{"formula": "Hf2Sn3Se10", "sg": "C2/m, #12", "xc": "HSE06+D3(BJ)", "computed minimum direct band gap [eV]": 0.883}
{"formula": "Al3N2P", "sg": "Cmc21, #36", "case": "on the lattice of Ga3N2P", "xc": "HSE12s", "computed minimum direct band gap [eV]": 3.655}
{"formula": "ordered Sn0.25Ge0.125Si0.625", "sg": "Imm2, #44", "xc": "DFT-HSE06", "computed minimum direct band gap [eV]": 0.470}
{"formula": "ordered Hf0.8Zr0.2Se2", "case": "freestanding sheet, +1.5% biaxial strain in its plane", "xc": "DFT-HSE06", "computed minimum direct band gap [eV]": 2.101}